Computed values

BeSnSb2 (space group I-42d), (101) surface, ending in half a plane of Sb over Be, from the bulk band edges
functional: DFT-HSE06
electron affinity: 3.9 eV

Ga3CuP2Se2(0 0 1) surface (space group P-4m2, #115), half a layer of Cu termination above Se, from the bulk band edges
functional: DFT-r2SCAN
electron affinity: 3.8 eV

(NH4)3Ga2(PO4)3 (space group C2/c), (20-1) surface, ending in O over O, O and 3 H, from the bulk band edges
functional: DFT-HSE06
electron affinity: 2.3 eV

AgAlSe2 (space group R-3m), (01-15) surface, ending in half a plane of Ag over Se, from the bulk band edges
functional: DFT-r2SCAN
electron affinity: 4.6 eV

PtMgSr3O6(11-20) surface (space group R-3c, #167), 2 Sr termination above 2 O, from the bulk band edges
functional: DFT-r2SCAN
electron affinity: 0.1 eV

potassium tetrabromoplatinate(II) (space group P4/mmm, #123), (1 1 0) face, half a layer of K termination above Br, from the bulk band edges
functional: r2SCAN+rVV10
electron affinity: 3.0 eV

Bi2Ba2O5(1 0 0) surface (space group P21/c, #14), half a layer of O termination above Bi, from the bulk band edges
functional: DFT-r2SCAN
electron affinity: 2.6 eV

MgHg2CdS4 (space group I-42m), (001) surface, ending in half a plane of Hg over 2 S, from the bulk band edges
functional: r2SCAN+rVV10
electron affinity: 4.9 eV

Sb3AsTe6(1 0 -1) surface (space group P21/m, #11), Te termination above As, Te and Sb, from the bulk band edges
functional: r2SCAN+rVV10
electron affinity: 4.6 eV

YScO3 (space group R-3), (10-11) surface, ending in O over Sc, from the bulk band edges
functional: DFT-HSE06
electron affinity: 0.5 eV

CFTS(1 0 1) surface (space group I-42m, #121), half a layer of Sn termination above S, from the bulk band edges
functional: DFT-HSE06
electron affinity: 4.5 eV

Ba2InRuO6 (space group Fm-3m), (100) surface, ending in InRuO4 over O, from the bulk band edges
functional: DFT-r2SCAN
electron affinity: 4.2 eV

Tl5Te2Cl(1 1 0) surface (space group I4/mcm, #140), half a layer of Tl4Te2 termination above 2 Tl, from the bulk band edges
functional: DFT-HSE06
electron affinity: 3.9 eV

Mg2HgZnS4 (space group I-42m), (001) surface, ending in half a plane of HgZn over 2 S, from the bulk band edges
functional: DFT-r2SCAN
electron affinity: 4.4 eV

ordered Ba0.8Sr0.2SnO3(1 0 0) surface (space group P4/mmm, #123), Ba4SrO5 termination above Sn5O10, from the bulk band edges
functional: DFT-r2SCAN
electron affinity: 2.5 eV

AgY3O6(0 1 -1) surface (space group P-1, #2), half a layer of AgO2 termination above Y, from the bulk band edges
functional: DFT-HSE06
electron affinity: 4.2 eV

Rb4CuSi2O7 (space group P-1), (1-21) surface, ending in O (out of SiO) over Si (out of SiO) and RbO, from the bulk band edges
functional: DFT-HSE06
electron affinity: 1.1 eV

zirconium molybdate(1 1 0) surface (space group C2/c, #15), O termination above half a layer of Mo, O, O, 2 O and MoO, from the bulk band edges
functional: DFT-HSE06
electron affinity: 6.3 eV

USb2O6(1 0 1) surface (space group C2/m, #12), O (out of SbO2) termination above O, SbO (out of SbO2) and U, from the bulk band edges
functional: r2SCAN+rVV10
electron affinity: 4.8 eV

chalcopyrite zinc silicon nitride(1 0 2) surface, N termination above Zn2Si2N2, from the bulk band edges
functional: DFT-r2SCAN
electron affinity: 2.8 eV

half-Heusler RhThSb(1 1 1) surface, Sb termination above Rh, from the bulk band edges
functional: DFT-HSE06
electron affinity: 4.2 eV

V4OF11 (space group P1), (010) surface, ending in 2 F over V2OF, from the bulk band edges
functional: r2SCAN+U
electron affinity: 6.3 eV

In3Al5O12 (space group Ia-3d), (100) surface, ending in half a plane of InAl over 2 O, from the bulk band edges
functional: DFT-r2SCAN
electron affinity: 4.3 eV

sodium aurate(1 1 0) surface (space group Cmcm, #63), Na termination above 2 O, from the bulk band edges
functional: DFT-r2SCAN
electron affinity: 3.4 eV

Y2ZrS5 (space group Pnma), (110) surface, ending in S over 2 S, from the bulk band edges
functional: DFT-r2SCAN
electron affinity: 4.2 eV

zinc metasilicate(1 0 0) surface (space group Ibam, #72), half a layer of Zn termination above 2 O, from the bulk band edges
functional: DFT-r2SCAN
electron affinity: 2.5 eV

SbSiSe3 (space group R-3), (10-17) surface, ending in Se over Se (out of SiSe), Si (out of SiSe), SbSe and Se, from the bulk band edges
functional: DFT-HSE06
electron affinity: 4.3 eV

ordered ZnSe0.8S0.2(01-120) surface (space group R3m, #160), Zn5Se4S termination above Zn5Se4S, from the bulk band edges
functional: DFT-r2SCAN
electron affinity: 4.0 eV

MgBr2 (space group P-3m1), (01-13) surface, ending in Br over Mg, from the bulk band edges
functional: r2SCAN+rVV10
electron affinity: 2.2 eV

Li7NbO6 (space group R3), (11-23) surface, ending in Li over Li and Li, from the bulk band edges
functional: DFT-r2SCAN
electron affinity: 0.6 eV

ordered AgAlTe1.5S0.5(0 0 1) surface (space group C2, #5), Ag termination above Te, from the bulk band edges
functional: r2SCAN+rVV10
electron affinity: 3.7 eV

NiCaP2O7(1 0 1) surface (space group P-1, #2), 2 O termination above Ni, from the bulk band edges
functional: DFT-HSE06
electron affinity: 3.1 eV